First-principles data

| compound | symmetry | case | functional | calculated width of the largest electronic gap close to EF [eV] | calculated occupied-unoccupied gap [eV] | lab value |
|---|---|---|---|---|---|---|
| Al2PSb | I-42d | Ge substituting for Sb, 1 in 10 | HSE06 | 1.651 | 0.000 | - |
| LaTa3O9 | Pnma | La_i⁰, cell size N_atoms = 52 | PBEsol | 2.566 | 0.000 | undoped LaTa3O9 (perovskite): band gap 3.87 eV |